Compound	Symmetry	Functional	Ratio of the two largest principal plasma energies (smaller/larger)
barium azide	P6₃/m	r2SCAN meta-GGA	0.77